Task: estimate the r2SCAN+rVV10 result for C12H10Cl2N2O4Pd [P-1].
Answer: field gradient Vzz (N) -4.76 ×10²¹ V/m², field gradient's asymmetry (N) 0.28, quadrupole coupling size (N) 2.35 MHz, highest NQR line (N) 1.93 MHz, field gradient Vzz (Cl) 18.2 ×10²¹ V/m² and field gradient's asymmetry (Cl) 0.06

Task: estimate the r2SCAN+rVV10 result for Co2Ta4Se13 [C2/m].
Answer: field gradient Vzz (Co) -5.60 ×10²¹ V/m², field gradient's asymmetry (Co) 0.32, quadrupole coupling size (Co) 56.8 MHz and highest NQR line (Co) 12.0 MHz

Task: estimate the r²SCAN result for MgAg8In2 [C2/m].
Answer: field gradient Vzz (Mg) 0.15 ×10²¹ V/m², field gradient's asymmetry (Mg) 0.96, quadrupole coupling size (Mg) 0.746 MHz, highest NQR line (Mg) 0.199 MHz, field gradient Vzz (In) -2.89 ×10²¹ V/m² and field gradient's asymmetry (In) 0.16

Task: estimate the r²SCAN result for Zr2Rh3Si [R-3m].
Answer: field gradient Vzz (Si) -2.38 ×10²¹ V/m² and field gradient's asymmetry (Si) 0.00

Task: estimate the r2SCAN+U result for Ba2Fe3O8 [P-1].
Answer: field gradient Vzz (Ba) 7.50 ×10²¹ V/m², field gradient's asymmetry (Ba) 0.38, quadrupole coupling size (Ba) 42.8 MHz and highest NQR line (Ba) 21.9 MHz

Q: What does r²SCAN give for CdGeAsP [Cc]?
A: The field gradient Vzz (Cd) is 5.82 ×10²¹ V/m², the field gradient's asymmetry (Cd) is 0.18, the field gradient Vzz (Ge) is 0.51 ×10²¹ V/m², the field gradient's asymmetry (Ge) is 0.59, the quadrupole coupling size (Ge) is 2.42 MHz and the highest NQR line (Ge) is 0.392 MHz.

Q: What does r²SCAN give for Al2CrS4 [Fd-3m]?
A: The field gradient Vzz (Al) is -0.30 ×10²¹ V/m², the field gradient's asymmetry (Al) is 0.00, the quadrupole coupling size (Al) is 1.05 MHz, the highest NQR line (Al) is 0.316 MHz, the field gradient Vzz (Cr) is 0.00 ×10²¹ V/m² and the field gradient Vzz (S) is 0.23 ×10²¹ V/m².

Q: What does r²SCAN give for YPd2Ga3 [P6/mmm]?
A: The field gradient Vzz (Y) is 7.50 ×10²¹ V/m², the field gradient's asymmetry (Y) is 0.00, the field gradient Vzz (Pd) is -0.12 ×10²¹ V/m², the field gradient's asymmetry (Pd) is 0.00, the quadrupole coupling size (Pd) is 1.85 MHz and the highest NQR line (Pd) is 0.554 MHz.